Calculated properties

DFT-r2SCAN predicts that a neutral Te vacancy in ZnInAsTe (R3m) (Te-rich) has an energy of formation of 3.07 eV.

DFT-r2SCAN predicts that Zr5Sn3 (P63/mcm) has a volume per atom of 22.8 Å³/atom.

DFT (LDA) predicts that HfTa3C2 (P-3m1, #164) has a magnetic moment per atom of 0.00 μB/atom.

DFT-r2SCAN predicts that the (010) face of MnPd2 (Cmmm, #65) has a surface energy per unit area of 1.72 J m-2.

DFT-r2SCAN gives the (010) face of Ag3P11 (Cm, #8) an ionization energy of 5.20 eV.

r2SCAN+rVV10 gives Lu5In4 (P6_3/mcm, #193) a formation enthalpy of -0.50 eV atom⁻¹.

DFT-HSE06 gives Mg2ZnTe3 (Cc) a calculated smallest valence-to-conduction band separation at the same k-point of 2.84 eV.

DFT-r2SCAN gives the (100) face of ordered Hf0.75Ti0.25C (Pm-3m, #221) a surface energy per unit area of 1.80 J m-2.

HSE06+D3 predicts that Zr3Te2S4 (P3m1, #156) has a formation enthalpy of -1.50 eV atom⁻¹.

DFT-PBEsol gives the (221) surface of L12 TaRh3 (Pm-3m) an electron work function of 4.65 eV.

DFT-r2SCAN gives the (10-11) face of Nb2AuAl3 (P6_3/mmc, #194) a surface energy per unit area of 2.10 J m-2.

DFT-HSE06 gives Ga2SiTe (I-42d, #122) a calculated smallest valence-to-conduction band separation at the same k-point of 1.54 eV and a calculated band-gap energy (incl. SOC) of 1.26 eV.

DFT-r2SCAN gives ordered Hg0.5Zn0.5O (R-3m, #166) a ρ of 9.20 g/cc, an energy relative to the most stable decomposition products of 58 meV atom⁻¹ and a cohesive energy (E_coh) of 2.87 eV atom⁻¹.

the RPA on parting layers (on PBEsol's orbitals, with r2SCAN+rVV10's spacing and relaxation) predicts that ScOI (Pmmn, #59) has an E_exf (RPA) of 11.0 meV Å⁻².

DFT-r2SCAN gives Fe13Si3 (Pm-3m, #221) a bulk modulus B0 of 178 GPa.

DD-r2SCANH with spin-orbit coupling gives Be2Sn2AsP3 (C2) a calculated band gap Eg of 1.48 eV.

DFT-r2SCAN gives Th4GeSe3 (I4/mmm, #139) a formation enthalpy of -1.57 eV atom⁻¹.

DFT-r2SCAN predicts that Cu4Ge (I4/m, #87) has a formation enthalpy of 0.02 eV atom⁻¹.

r2SCAN+rVV10 predicts that AgAuTe (C2/m, #12) has a bulk modulus B0 of 40 GPa.

r2SCAN+U gives a neutral Fe vacancy defect in Bi5Fe2O12 (C2/m, #12) (Fe-rich chemical potentials) an energy of formation of 5.62 eV.

DFT-r2SCAN gives GdPd3As2 (C2/m, #12) a ρ of 9.69 g/cc, an energy relative to the most stable decomposition products of -9 meV atom⁻¹, a cohesive energy (E_coh) of 4.52 eV atom⁻¹ and a D(EF) of 0.43 per eV per atom.

r2SCAN+rVV10 predicts that NaPt2Se3 (P-3m1) has a shear elastic modulus of 19 GPa and an elastic modulus (E) of 50 GPa.

r2SCAN+rVV10 gives Y2MnS4 (Cmc2_1, #36) a ρ of 4.02 g/cc, an energy relative to the most stable decomposition products of 25 meV atom⁻¹ and a cohesive energy (E_coh) of 5.52 eV atom⁻¹. Experimentally, it has a density of 3.94 g/cm³ (MnY2S4 type).

the study of a defect (r2SCAN, against HSE06's band edges) gives interstitial Cu in Ta3N5 (Cmcm) a defect formation energy E_f (EF at midgap, most favorable chemical potentials) of 0.38 eV and an E_f(Cu_i) at EF = E_VBM + Eg/2 with μ_Cu at its elemental value of 0.38 eV.